Relaxed structures from a DFT study of these cases:
- methoxo(methyl)bis(methylcyclopentadienyl)hafnium adsorbed on a full inhibitor layer of ethanol (bound by EtOH + OH* → C2H5O* + H2O; 5.9 per nm²) on amorphous HfO2 with 6.7 OH per nm²
- the reaction O-H* + Hf(MeCp)2Me(OMe) → O-Hf(MeCp)2Me* + MeOH (Hf(MeCp)2Me(OMe) = methoxo(methyl)bis(methylcyclopentadienyl)hafnium) at a full inhibitor layer of ethanol (bound by EtOH + OH* → C2H5O* + H2O; 5.9 per nm²) on amorphous HfO2 with 6.7 OH per nm²
- the reaction O-H* + Hf(MeCp)2Me(OMe) → O-Hf(MeCp)2(OMe)* + CH4 (Hf(MeCp)2Me(OMe) = methoxo(methyl)bis(methylcyclopentadienyl)hafnium) at a full inhibitor layer of ethanol (bound by EtOH + OH* → C2H5O* + H2O; 5.9 per nm²) on amorphous HfO2 with 6.7 OH per nm²
- the reaction [C2H5O]* + Hf(MeCp)2Me(OMe) → Me* + [C2H5O]Hf(MeCp)2(OMe) (Hf(MeCp)2Me(OMe) = methoxo(methyl)bis(methylcyclopentadienyl)hafnium) at a full inhibitor layer of ethanol (bound by EtOH + OH* → C2H5O* + H2O; 5.9 per nm²) on amorphous HfO2 with 6.7 OH per nm²
- methoxo(methyl)bis(methylcyclopentadienyl)hafnium adsorbed on a full inhibitor layer of ethanol (bound by EtOH + OH* → C2H5O* + H2O; 5.9 per nm²), less one molecule per cell, on amorphous HfO2 with 6.7 OH per nm²
- the reaction O-H* + Hf(MeCp)2Me(OMe) → O-Hf(MeCp)2(OMe)* + CH4 (Hf(MeCp)2Me(OMe) = methoxo(methyl)bis(methylcyclopentadienyl)hafnium) at a full inhibitor layer of ethanol (bound by EtOH + OH* → C2H5O* + H2O; 5.9 per nm²), less one molecule per cell, on amorphous HfO2 with 6.7 OH per nm²
- the reaction [C2H5O]* + Hf(MeCp)2Me(OMe) → Me* + [C2H5O]Hf(MeCp)2(OMe) (Hf(MeCp)2Me(OMe) = methoxo(methyl)bis(methylcyclopentadienyl)hafnium) at a full inhibitor layer of ethanol (bound by EtOH + OH* → C2H5O* + H2O; 5.9 per nm²), less one molecule per cell, on amorphous HfO2 with 6.7 OH per nm²
- the reaction O-H* + Hf(MeCp)2Me(OMe) → O-Hf(MeCp)2Me* + MeOH (Hf(MeCp)2Me(OMe) = methoxo(methyl)bis(methylcyclopentadienyl)hafnium) at a full inhibitor layer of ethanol (bound by EtOH + OH* → C2H5O* + H2O; 5.9 per nm²), less one molecule per cell, on amorphous HfO2 with 6.7 OH per nm²

They can include metastable forms and reference structures, such as a clean host or a free molecule. Learned potentials proposed many of the starting structures, and made any amorphous part.

A slab (C28H62Hf29O64), relaxed in r2SCAN+rVV10 with the first 49 atoms held:
183
Lattice="11.0452 0 0 -0.3012 10.8186 0 0 0 32.5" pbc="T T F"
H 3.936 6.808 6
O 4.147 7.473 6.655
H 0.503 1.544 7.021
H 2.618 3.776 7.005
O 1.034 0.885 7.479
O 1.971 3.436 7.627
H 6.892 8.544 7.691
O 1.544 9.102 7.869
O 9.528 8.735 8.066
Hf 3.057 7.979 8.209
H 4.377 10.627 8.22
O 2.018 6.307 8.3
O 4.565 9.685 8.312
O 6.901 8.257 8.61
Hf -0.088 9.996 8.559
O 10.165 4.413 8.75
Hf 2.333 1.742 8.914
O 4.261 1.958 8.916
Hf 1.026 4.792 8.981
H 6.879 6.044 8.958
O 9.872 0.572 9.287
O 6.962 5.309 9.578
O 7.571 2.533 9.751
Hf 8.725 8.243 9.782
O 1.72 0.124 9.932
Hf 5.617 9.168 10.042
O 1.548 3.061 10.13
Hf 8.717 4.309 10.109
O 3.958 7.954 10.117
Hf 5.618 2.347 10.356
O 9.403 6.454 10.389
O 10.53 9.066 10.431
O 5.564 0.263 10.567
Hf 8.797 1.012 10.78
O 7.66 9.826 10.836
O 0.983 5.385 10.872
O 5.046 4.194 10.951
O 6.887 7.56 10.973
O 9.74 2.813 11.216
Hf 6.206 5.764 11.69
O 1.466 8.172 11.661
Hf 0.733 10.249 11.7
Hf -0.152 6.857 11.828
Hf 0.517 3.438 11.92
O 7.726 4.499 11.956
O 4.279 2.079 12.061
O 6.846 1.814 12.203
Hf 3.387 7.977 12.179
O 5.192 9.052 12.168
O 9.965 0.184 12.26
O 0.996 1.492 12.352
O 4.171 6.123 12.351
Hf 5.159 0.297 12.641
O 10.273 5.037 12.571
O 2.787 10.199 12.557
Hf 4.035 3.961 12.816
O 9.402 8.114 12.815
Hf 7.372 8.663 12.766
O 2.066 4.009 13.157
O 6.771 6.86 13.459
O 6.713 10.448 13.494
Hf 7.459 3.153 13.586
O 5.792 4.32 13.624
O 0.441 9.916 13.729
O 0.425 6.858 13.876
Hf 10.769 1.072 13.987
O -0.063 3.157 14.198
O 3.02 8.123 14.244
O 8.844 1.758 14.31
Hf 10.258 5.142 14.548
O 4.477 0.026 14.557
Hf 10.156 8.616 14.746
O 8.303 4.707 14.832
Hf 2.243 10.095 14.756
O 3.844 2.789 14.87
H 5.649 5.091 14.95
O 7.887 8.71 14.933
O 6.5 1.882 14.985
O 1.525 1.239 15.083
Hf 1.869 3.346 15.124
O 3.225 5.219 15.139
Hf 7.866 0.169 15.152
Hf 1.93 6.797 15.333
Hf 7.53 6.611 15.408
O 9.584 10.518 15.374
O 9.561 6.828 15.561
O 0.764 5.041 15.794
O 5.781 5.524 15.861
O 0.986 8.624 15.85
Hf 4.826 1.453 15.956
O 3.3 0.02 16.708
O 6.483 0.097 16.736
Hf 4.173 4.896 16.972
H 7.835 3.035 17.138
O 2.481 3.541 17.204
O 2.913 6.648 17.209
H 6.669 8.948 17.177
H 4.948 9.321 17.157
O 5.127 2.967 17.405
O 7.515 6.941 17.38
C 5.93 9.697 17.461
H 1.77 1.112 17.556
H 9.187 8.123 17.69
H 1.337 10.186 17.739
C 2.344 0.206 17.762
H 10.197 1.079 17.845
H 2.929 8.618 17.765
H 7.298 4.559 17.853
C 7.429 3.494 18.044
H 0.942 4.636 18.035
H 0.783 2.883 18.177
C 1.497 3.716 18.237
H 9.806 5.78 18.232
C 8.478 7.477 18.24
C 2.889 7.636 18.241
H 9.017 10.415 18.168
C 6.123 2.847 18.439
H 0.759 7.659 18.447
C 9.571 0.572 18.587
H 6.279 1.785 18.644
H 8.655 1.152 18.708
O 4.87 5.444 18.699
H 3.787 7.514 18.848
H 8.157 3.374 18.852
C 9.264 6.393 18.957
H 7.987 8.125 18.981
C 5.974 9.922 18.953
C 3.008 0.301 19.115
H 3.746 1.11 19.125
C 1.639 7.518 19.078
H 5.716 3.306 19.341
H 6.968 10.207 19.296
H 5.28 10.704 19.257
H 3.21 10.189 19.38
H 8.596 5.748 19.528
H 5.943 6.976 19.513
H 5.681 9.004 19.469
C 2.12 3.766 19.614
H 1.577 6.539 19.557
H 9.991 6.828 19.648
H 2.856 4.568 19.673
C 5.603 5.964 19.766
C 10.306 0.419 19.875
H 2.259 0.513 19.881
H 2.611 2.828 19.873
H 6.514 5.365 19.903
H 1.631 8.289 19.853
H 10.31 9.044 19.992
H 1.346 3.962 20.36
C 10.466 10.019 20.431
H 10.472 2.5 20.63
C 10.718 1.455 20.744
H 3.908 6.573 20.974
C 4.815 5.972 21.064
H 7.465 8.204 21.061
H 5.719 1.657 21.162
H 4.524 4.957 21.346
O 7.71 1.162 21.369
H 6.826 3.011 21.452
H 5.291 10.081 21.561
C 0.161 10.309 21.608
C 6.618 1.965 21.708
C 0.424 0.886 21.803
H 5.428 6.387 21.868
C 7.72 8.614 22.027
Hf 9.112 0.049 22.129
H 0.652 9.591 22.247
H 9.787 7.853 22.348
H 0.875 1.425 22.621
C 5.43 9.721 22.58
C 8.94 8.409 22.719
H 4.797 8.838 22.706
H 6.397 1.92 22.782
C 6.856 9.38 22.86
H 5.067 10.488 23.263
H 9.766 2.447 23.471
C 9.43 1.474 23.844
C 8.869 9.104 23.939
C 7.581 9.699 24.023
H 8.474 1.637 24.356
H 10.145 1.151 24.606
H 9.649 9.178 24.682
H 7.215 10.295 24.845

A slab (C28H62Hf29O64), relaxed in r2SCAN+rVV10 with the first 49 atoms held:
183
Lattice="11.0452 0 0 -0.3012 10.8186 0 0 0 32.5" pbc="T T F"
H 3.936 6.808 6
O 4.147 7.473 6.655
H 0.503 1.544 7.021
H 2.618 3.776 7.005
O 1.034 0.885 7.479
O 1.971 3.436 7.627
H 6.892 8.544 7.691
O 1.544 9.102 7.869
O 9.528 8.735 8.066
Hf 3.057 7.979 8.209
H 4.377 10.627 8.22
O 2.018 6.307 8.3
O 4.565 9.685 8.312
O 6.901 8.257 8.61
Hf -0.088 9.996 8.559
O 10.165 4.413 8.75
Hf 2.333 1.742 8.914
O 4.261 1.958 8.916
Hf 1.026 4.792 8.981
H 6.879 6.044 8.958
O 9.872 0.572 9.287
O 6.962 5.309 9.578
O 7.571 2.533 9.751
Hf 8.725 8.243 9.782
O 1.72 0.124 9.932
Hf 5.617 9.168 10.042
O 1.548 3.061 10.13
Hf 8.717 4.309 10.109
O 3.958 7.954 10.117
Hf 5.618 2.347 10.356
O 9.403 6.454 10.389
O 10.53 9.066 10.431
O 5.564 0.263 10.567
Hf 8.797 1.012 10.78
O 7.66 9.826 10.836
O 0.983 5.385 10.872
O 5.046 4.194 10.951
O 6.887 7.56 10.973
O 9.74 2.813 11.216
Hf 6.206 5.764 11.69
O 1.466 8.172 11.661
Hf 0.733 10.249 11.7
Hf -0.152 6.857 11.828
Hf 0.517 3.438 11.92
O 7.726 4.499 11.956
O 4.279 2.079 12.061
O 6.846 1.814 12.203
Hf 3.387 7.977 12.179
O 5.192 9.052 12.168
O 9.963 0.185 12.263
O 4.17 6.122 12.348
O 0.995 1.491 12.353
Hf 5.165 0.299 12.641
O 10.274 5.038 12.573
O 2.785 10.197 12.558
Hf 4.034 3.961 12.814
O 9.404 8.112 12.818
Hf 7.374 8.664 12.764
O 2.065 4.013 13.157
O 6.77 6.863 13.456
O 6.716 10.449 13.49
Hf 7.46 3.154 13.584
O 5.793 4.322 13.62
O 0.438 9.917 13.731
O 0.427 6.854 13.88
Hf 10.771 1.072 13.991
O -0.062 3.158 14.199
O 3.019 8.119 14.246
O 8.844 1.758 14.31
O 4.479 0.029 14.553
Hf 10.261 5.143 14.551
O 8.304 4.708 14.827
Hf 10.156 8.619 14.752
Hf 2.247 10.092 14.751
O 3.846 2.793 14.859
H 5.647 5.089 14.945
O 7.887 8.714 14.93
O 6.495 1.881 14.975
O 1.532 1.241 15.08
Hf 1.87 3.347 15.124
O 3.224 5.222 15.148
Hf 7.867 0.167 15.151
Hf 1.928 6.796 15.342
Hf 7.528 6.612 15.4
O 9.584 10.522 15.388
O 9.56 6.829 15.562
O 0.762 5.036 15.806
Hf 4.824 1.46 15.949
O 5.781 5.522 15.855
O 0.985 8.625 15.851
O 3.312 0.006 16.697
O 6.488 0.11 16.738
H 7.817 2.982 17.013
Hf 4.179 4.899 16.977
O 2.501 3.525 17.196
O 2.898 6.639 17.229
H 6.595 8.942 17.18
H 4.902 9.417 17.284
O 5.142 2.968 17.409
O 7.494 6.959 17.366
H 1.76 1.062 17.545
C 5.924 9.739 17.503
H 9.113 8.216 17.675
C 2.371 0.184 17.763
H 7.381 4.522 17.759
H 2.967 8.606 17.795
H 1.391 10.143 17.775
C 7.481 3.451 17.94
H 0.901 4.493 18.071
H 9.863 5.902 18.189
C 8.443 7.526 18.221
H 0.923 2.734 18.27
C 1.552 3.634 18.27
C 2.861 7.625 18.264
C 6.175 2.853 18.407
H 0.724 7.733 18.361
H 6.313 1.794 18.635
H 8.247 3.302 18.705
O 4.904 5.456 18.687
C 9.279 6.469 18.919
H 3.722 7.465 18.916
C 1.565 7.561 19.036
H 7.931 8.137 18.976
C 6.098 9.99 18.981
C 3.065 0.335 19.098
H 9.11 1.026 19.139
H 3.799 1.145 19.057
H 7.124 10.274 19.222
H 5.818 3.348 19.312
H 5.437 10.777 19.34
H 3.281 10.235 19.384
H 8.637 5.776 19.465
H 1.438 6.589 19.517
H 5.913 7.02 19.52
H 5.857 9.079 19.535
C 2.237 3.787 19.611
H 9.97 6.927 19.632
H 2.792 4.723 19.66
C 5.637 5.983 19.748
H 9.938 9.477 19.705
H 2.936 2.971 19.794
H 6.583 5.431 19.841
H 1.547 8.338 19.807
H 2.334 0.576 19.873
C 9.832 0.839 19.923
H 10.205 3.774 19.983
C 10.107 10.403 20.236
H 1.494 3.787 20.41
C 10.315 1.804 20.836
C 9.926 3.245 20.898
H 8.845 3.36 21.024
H 3.958 6.489 21.027
H 7.5 8.242 20.995
C 4.884 5.909 21.065
H 5.414 1.54 21.239
H 4.625 4.875 21.304
C -0.071 10.592 21.34
H 5.187 9.87 21.628
C 0.164 1.134 21.712
O 7.397 1.208 21.68
H 6.358 2.975 21.674
H 10.414 3.746 21.735
H 0.528 9.833 21.82
C 6.215 1.909 21.893
H 5.507 6.303 21.872
C 7.741 8.622 21.977
Hf 8.924 0.138 22.192
H 9.876 8.033 22.209
H 0.695 1.596 22.53
C 8.993 8.49 22.631
C 5.381 9.504 22.636
H 4.812 8.579 22.767
H 5.873 1.822 22.932
C 6.835 9.257 22.87
H 4.989 10.235 23.343
H 9.593 2.444 23.7
C 8.891 9.101 23.891
C 9.364 1.416 23.998
C 7.557 9.573 24.036
H 10.188 1.07 24.629
H 8.473 1.457 24.633
H 9.679 9.201 24.622
H 7.16 10.088 24.898

A slab (C28H62Hf29O64), relaxed in r2SCAN+rVV10 with the first 49 atoms held:
183
Lattice="11.0452 0 0 -0.3012 10.8186 0 0 0 32.5" pbc="T T F"
H 3.936 6.808 6
O 4.147 7.473 6.655
H 0.503 1.544 7.021
H 2.618 3.776 7.005
O 1.034 0.885 7.479
O 1.971 3.436 7.627
H 6.892 8.544 7.691
O 1.544 9.102 7.869
O 9.528 8.735 8.066
Hf 3.057 7.979 8.209
H 4.377 10.627 8.22
O 2.018 6.307 8.3
O 4.565 9.685 8.312
O 6.901 8.257 8.61
Hf -0.088 9.996 8.559
O 10.165 4.413 8.75
Hf 2.333 1.742 8.914
O 4.261 1.958 8.916
Hf 1.026 4.792 8.981
H 6.879 6.044 8.958
O 9.872 0.572 9.287
O 6.962 5.309 9.578
O 7.571 2.533 9.751
Hf 8.725 8.243 9.782
O 1.72 0.124 9.932
Hf 5.617 9.168 10.042
O 1.548 3.061 10.13
Hf 8.717 4.309 10.109
O 3.958 7.954 10.117
Hf 5.618 2.347 10.356
O 9.403 6.454 10.389
O 10.53 9.066 10.431
O 5.564 0.263 10.567
Hf 8.797 1.012 10.78
O 7.66 9.826 10.836
O 0.983 5.385 10.872
O 5.046 4.194 10.951
O 6.887 7.56 10.973
O 9.74 2.813 11.216
Hf 6.206 5.764 11.69
O 1.466 8.172 11.661
Hf 0.733 10.249 11.7
Hf -0.152 6.857 11.828
Hf 0.517 3.438 11.92
O 7.726 4.499 11.956
O 4.279 2.079 12.061
O 6.846 1.814 12.203
Hf 3.387 7.977 12.179
O 5.192 9.052 12.168
O 9.965 0.183 12.262
O 0.996 1.492 12.356
O 4.172 6.123 12.351
Hf 5.162 0.297 12.642
O 10.273 5.037 12.571
O 2.785 10.2 12.559
Hf 4.036 3.962 12.814
O 9.401 8.114 12.819
Hf 7.373 8.662 12.767
O 2.066 4.007 13.155
O 6.769 6.86 13.458
O 6.715 10.446 13.494
Hf 7.461 3.152 13.584
O 5.793 4.316 13.622
O 0.439 9.917 13.732
O 0.423 6.86 13.876
Hf 10.771 1.071 13.992
O -0.064 3.156 14.198
O 3.024 8.124 14.241
O 8.845 1.755 14.311
Hf 10.259 5.144 14.548
O 4.479 0.025 14.557
O 8.304 4.707 14.83
Hf 10.157 8.615 14.753
Hf 2.243 10.096 14.758
O 3.844 2.786 14.871
H 5.645 5.09 14.947
O 7.886 8.709 14.938
O 6.5 1.876 14.978
O 1.526 1.236 15.091
Hf 1.87 3.345 15.119
O 3.229 5.217 15.127
Hf 7.869 0.165 15.155
Hf 1.935 6.795 15.326
Hf 7.53 6.609 15.407
O 9.586 10.519 15.389
O 9.561 6.828 15.567
O 0.768 5.041 15.786
O 0.992 8.624 15.849
O 5.781 5.52 15.857
Hf 4.83 1.453 15.954
O 3.323 0.017 16.711
O 6.506 0.111 16.756
Hf 4.172 4.891 16.969
H 7.799 2.996 17.051
O 2.484 3.547 17.195
O 2.915 6.638 17.199
H 6.609 8.938 17.187
O 5.124 2.961 17.412
O 7.489 6.917 17.38
H 4.934 9.444 17.398
C 5.974 9.75 17.547
H 1.877 1.122 17.687
H 2.908 8.61 17.73
C 2.425 0.183 17.815
H 7.329 4.532 17.789
H 9.099 8.164 17.756
H 1.388 10.189 17.786
H 0.633 3.082 17.979
C 7.446 3.464 17.974
H 1.076 4.782 18.065
H 9.858 5.81 18.122
C 1.465 3.768 18.185
C 2.896 7.636 18.222
C 8.44 7.433 18.263
C 6.143 2.845 18.422
H 0.77 7.624 18.478
H 10.629 1.191 18.607
H 6.289 1.785 18.636
H 8.209 3.327 18.744
O 4.842 5.423 18.711
H 3.81 7.537 18.811
C 9.297 6.347 18.892
C 6.249 9.995 19.013
C 3.167 0.182 19.135
C 1.669 7.511 19.089
H 7.924 7.986 19.06
H 3.867 1.023 19.185
H 7.293 10.273 19.183
H 9.032 1.064 19.338
H 5.767 3.325 19.329
H 3.427 10.076 19.272
H 8.672 5.633 19.43
H 5.611 10.777 19.422
H 5.812 7.024 19.527
C 10.081 1.276 19.552
C 1.985 3.561 19.589
H 1.638 6.539 19.589
H 10.011 6.78 19.598
H 6.05 9.079 19.574
H 2.278 2.528 19.766
H 2.847 4.206 19.774
C 5.55 5.987 19.773
H 9.649 9.176 19.832
H 10.147 2.308 19.897
H 6.504 5.453 19.893
H 1.66 8.293 19.851
H 2.46 0.275 19.964
H 1.203 3.825 20.307
C 10.639 0.337 20.568
C 10.177 9.748 20.58
H 7.483 2.775 20.937
H 3.819 6.463 20.981
C 4.77 5.932 21.074
H 7.839 7.909 21.265
H 4.556 4.897 21.351
H 6.341 1.518 21.455
C 0.363 0.679 21.698
C -0.14 9.222 21.682
C 7.222 2.099 21.762
H 5.994 9.81 21.753
H 5.346 6.394 21.879
H -0.052 8.178 21.94
H 0.615 1.684 22.003
O 8.294 1.278 22.08
C 7.674 8.414 22.206
C 0.421 10.304 22.382
C 6.694 9.401 22.468
H 6.939 2.715 22.625
Hf 8.949 10.515 22.631
H 1.007 10.246 23.287
C 8.393 8.195 23.407
H 9.203 7.495 23.548
H 5.755 0.651 23.798
C 6.803 9.804 23.819
H 10.618 1.42 24.395
C 7.86 9.056 24.393
C 5.946 10.81 24.514
C 9.999 0.537 24.584
H 5.167 10.315 25.1
H 6.829 0.61 25.2
H 9.162 0.857 25.214
H 10.298 10.663 25.182
H 8.202 9.139 25.413

A slab (C14H42Hf28O63), relaxed in r2SCAN+rVV10 with the first 49 atoms held:
147
Lattice="11.0452 0 0 -0.3012 10.8186 0 0 0 30" pbc="T T F"
H 3.936 6.808 6
O 4.147 7.473 6.655
H 0.503 1.544 7.021
H 2.618 3.776 7.005
O 1.034 0.885 7.479
O 1.971 3.436 7.627
H 6.892 8.544 7.691
O 1.544 9.102 7.87
O 9.528 8.735 8.066
Hf 3.057 7.979 8.209
H 4.377 10.627 8.22
O 2.018 6.307 8.3
O 4.565 9.685 8.312
O 6.901 8.257 8.61
Hf -0.088 9.996 8.559
O 10.165 4.413 8.75
Hf 2.333 1.742 8.914
O 4.261 1.958 8.916
Hf 1.026 4.792 8.981
H 6.879 6.044 8.958
O 9.872 0.572 9.287
O 6.962 5.309 9.578
O 7.571 2.533 9.751
Hf 8.725 8.243 9.782
O 1.72 0.124 9.932
Hf 5.617 9.168 10.042
O 1.548 3.061 10.13
Hf 8.717 4.309 10.109
O 3.958 7.954 10.117
Hf 5.618 2.347 10.356
O 9.403 6.454 10.389
O 10.53 9.066 10.431
O 5.564 0.263 10.567
Hf 8.797 1.012 10.78
O 7.66 9.826 10.836
O 0.983 5.385 10.872
O 5.046 4.194 10.951
O 6.887 7.56 10.973
O 9.74 2.813 11.216
Hf 6.206 5.764 11.69
O 1.466 8.172 11.661
Hf 0.733 10.249 11.7
Hf -0.152 6.857 11.828
Hf 0.517 3.438 11.92
O 7.726 4.499 11.956
O 4.279 2.079 12.061
O 6.846 1.814 12.203
Hf 3.387 7.977 12.179
O 5.192 9.052 12.168
O 9.963 0.172 12.253
O 1.003 1.489 12.337
O 4.163 6.125 12.35
O 10.261 5.042 12.535
Hf 5.147 0.301 12.64
O 2.794 10.176 12.57
Hf 4.041 3.952 12.82
O 9.375 8.09 12.815
Hf 7.356 8.695 12.751
O 2.073 4.119 13.201
O 6.692 6.894 13.438
O 6.695 10.467 13.504
Hf 7.402 3.177 13.588
O 5.777 4.351 13.63
O 0.434 9.903 13.714
O 0.404 6.864 13.911
Hf 10.752 1.065 13.966
O -0.069 3.147 14.123
O 8.826 1.773 14.299
O 2.974 8.073 14.295
Hf 10.254 5.144 14.5
O 4.468 0.084 14.553
Hf 10.164 8.627 14.738
Hf 2.257 10.053 14.749
O 3.788 2.795 14.803
O 8.284 4.733 14.777
O 7.87 8.71 14.92
O 1.505 1.198 15.046
O 6.487 1.938 15.043
Hf 1.834 3.271 15.133
Hf 7.859 0.205 15.155
Hf 7.561 6.619 15.263
O 9.566 10.522 15.359
Hf 1.853 6.768 15.511
O 9.521 6.835 15.573
O 0.713 5.01 15.73
O 3.233 5.269 15.733
O 0.941 8.654 15.853
Hf 4.787 1.515 15.957
H 10.222 2.714 16.551
O 3.348 0.002 16.682
O 6.521 0.156 16.766
O 6.958 6.389 17.079
H -0.026 1.26 17.17
O 1.894 3.233 17.223
H 5.938 8.955 17.169
C 10.669 2.254 17.438
H 8.038 3.962 17.445
H 1.136 10.698 17.433
H 9.413 5.083 17.457
O 4.65 2.952 17.567
O 2.002 6.494 17.633
H 8.348 9.479 17.626
Hf 3.42 4.79 17.727
C 6.215 9.88 17.688
C 2.444 0.12 17.786
H 10.375 7.143 17.836
C 0.721 3.108 18.043
C 8.53 4.757 18.01
H 2.426 1.157 18.13
H 9.867 2.149 18.174
H 0.334 4.111 18.239
H 0.233 8.621 18.168
C 7.569 5.899 18.261
C 7.572 9.744 18.352
H 5.444 10.062 18.442
H 4.953 1.131 18.519
H 2.592 8.983 18.494
O 4.627 6.01 18.609
C -0.007 7.632 18.553
C 4.872 2.198 18.779
H 8.098 6.726 18.752
C 1.227 6.794 18.803
H 7.856 10.683 18.832
H 7.005 2.486 18.857
H 6.774 5.561 18.927
C 2.516 9.992 18.899
H 1.036 2.694 19.002
H 8.869 4.348 18.966
H 4.203 7.948 19.06
H 7.557 8.96 19.111
H 5.895 7.496 19.175
H 0.938 5.845 19.261
H 3.995 2.31 19.421
C 4.877 7.144 19.374
H 3.47 10.255 19.36
C 6.13 2.629 19.492
O 2.703 4.245 19.542
H 1.883 7.296 19.525
H 10.498 7.739 19.499
H 1.75 9.995 19.679
H 6.064 3.684 19.766
H 3.078 4.716 20.288
H 6.26 2.042 20.405
C 4.713 6.883 20.862
H 3.678 6.634 21.109
H 5.354 6.057 21.181
H 4.987 7.77 21.439

A slab (C28H62Hf29O64), relaxed in r2SCAN+rVV10 with the first 49 atoms held:
183
Lattice="11.0452 0 0 -0.3012 10.8186 0 0 0 32.5" pbc="T T F"
H 3.936 6.808 6
O 4.147 7.473 6.655
H 0.503 1.544 7.021
H 2.618 3.776 7.005
O 1.034 0.885 7.479
O 1.971 3.436 7.627
H 6.892 8.544 7.691
O 1.544 9.102 7.869
O 9.528 8.735 8.066
Hf 3.057 7.979 8.209
H 4.377 10.627 8.22
O 2.018 6.307 8.3
O 4.565 9.685 8.312
O 6.901 8.257 8.61
Hf -0.088 9.996 8.559
O 10.165 4.413 8.75
Hf 2.333 1.742 8.914
O 4.261 1.958 8.916
Hf 1.026 4.792 8.981
H 6.879 6.044 8.958
O 9.872 0.572 9.287
O 6.962 5.309 9.578
O 7.571 2.533 9.751
Hf 8.725 8.243 9.782
O 1.72 0.124 9.932
Hf 5.617 9.168 10.042
O 1.548 3.061 10.13
Hf 8.717 4.309 10.109
O 3.958 7.954 10.117
Hf 5.618 2.347 10.356
O 9.403 6.454 10.389
O 10.53 9.066 10.431
O 5.564 0.263 10.567
Hf 8.797 1.012 10.78
O 7.66 9.826 10.836
O 0.983 5.385 10.872
O 5.046 4.194 10.951
O 6.887 7.56 10.973
O 9.74 2.813 11.216
Hf 6.206 5.764 11.69
O 1.466 8.172 11.661
Hf 0.733 10.249 11.7
Hf -0.152 6.857 11.828
Hf 0.517 3.438 11.92
O 7.726 4.499 11.956
O 4.279 2.079 12.061
O 6.846 1.814 12.203
Hf 3.387 7.977 12.179
O 5.192 9.052 12.168
O 9.967 0.164 12.247
O 1.003 1.488 12.335
O 4.155 6.124 12.353
O 10.266 5.041 12.532
Hf 5.138 0.299 12.643
O 2.802 10.171 12.575
Hf 4.036 3.953 12.81
O 9.372 8.082 12.819
Hf 7.354 8.7 12.752
O 2.073 4.126 13.219
O 6.678 6.9 13.426
O 6.681 10.469 13.515
Hf 7.397 3.18 13.587
O 5.77 4.358 13.62
O 0.44 9.895 13.717
O 0.41 6.869 13.916
Hf 10.742 1.054 13.957
O -0.073 3.139 14.119
O 8.816 1.763 14.279
O 2.983 8.075 14.311
Hf 10.275 5.152 14.494
O 4.452 0.147 14.559
O 8.302 4.742 14.725
Hf 10.173 8.61 14.744
O 3.784 2.854 14.829
Hf 2.266 10.05 14.755
O 7.864 8.7 14.915
O 1.501 1.184 15.037
O 6.489 1.978 15.073
Hf 1.822 3.228 15.138
Hf 7.852 0.213 15.157
Hf 7.559 6.608 15.229
O 9.556 10.51 15.341
Hf 1.882 6.76 15.562
O 9.524 6.825 15.594
O 0.758 5.004 15.704
O 0.944 8.648 15.87
Hf 4.779 1.565 15.985
O 3.273 5.365 16.002
H 10.137 2.582 16.432
O 3.349 0.016 16.686
O 6.502 0.187 16.758
H 10.943 1.118 17.03
O 6.843 6.277 16.984
H 5.846 9.003 17.126
O 1.787 3.16 17.217
H 7.81 3.776 17.199
H 9.229 4.838 17.238
C 10.573 2.099 17.313
H 8.288 9.412 17.549
H 1.142 10.68 17.457
O 4.544 2.969 17.645
H 10.812 6.113 17.655
O 1.79 6.483 17.739
C 6.174 9.899 17.663
C 2.456 0.091 17.804
C 8.346 4.517 17.792
H 9.754 1.964 18.027
C 0.589 2.946 17.98
Hf 3.161 4.767 17.978
H 0.098 8.617 17.995
C 7.449 5.687 18.126
H 2.44 1.12 18.175
H 0.164 3.917 18.242
H 4.215 7.804 18.249
C 7.534 9.679 18.297
H 6.957 1.9 18.429
C 0.491 6.523 18.365
H 5.428 10.106 18.433
H 2.518 8.916 18.507
H 8.696 4.051 18.714
H 8.024 6.457 18.663
H 5.859 7.364 18.651
H 4.549 1.259 18.826
H 6.642 5.357 18.78
C 0.013 7.892 18.804
H 7.868 10.579 18.819
C 4.884 2.305 18.889
H 0.89 2.473 18.913
C 2.549 9.938 18.884
O 4.475 5.894 18.95
C 4.826 7.262 18.979
H 7.492 8.861 19.019
H 10.003 7.806 19.083
C 6.354 2.342 19.223
H 0.524 5.85 19.224
H 3.555 10.142 19.253
H 6.678 3.361 19.4
H 4.314 2.77 19.697
O 2.331 4.214 19.736
H 0.554 8.267 19.671
H 1.869 10.014 19.734
H 6.524 1.777 20.145
H 10.121 3.058 20.28
H 3.034 1.331 20.409
H 10.086 4.822 20.361
H 5.268 5.161 20.382
C 4.67 7.875 20.358
H 5.077 8.89 20.363
H 0.378 1.055 20.524
H 3.629 7.929 20.67
H 7.648 4.682 20.839
C 10.379 3.919 20.904
H 1.724 6.982 20.874
H 5.218 7.299 21.104
O 5.586 4.742 21.211
C 1.02 1.39 21.325
C 2.417 1.541 21.264
H 10.005 6.853 21.273
Hf 1.521 3.897 21.496
C 6.908 5.14 21.506
H 7.04 6.229 21.466
H 9.736 3.863 21.788
C 1.697 6.402 21.783
H 3.836 5.81 22.07
H 4.868 2.81 22.202
C 10.219 6.665 22.326
C 2.813 5.799 22.411
C 2.882 2.02 22.518
H 7.13 4.81 22.523
C 0.535 6.092 22.526
C 0.598 1.765 22.623
H 9.443 6.008 22.718
C 4.311 2.202 22.919
H 10.142 7.621 22.852
H 4.807 1.231 23.003
H 10.625 1.781 22.978
C 1.741 2.127 23.357
C 2.339 5.102 23.541
C 0.935 5.263 23.602
H 4.386 2.689 23.892
H 2.949 4.541 24.23
H 0.272 4.84 24.343
H 1.753 2.457 24.384
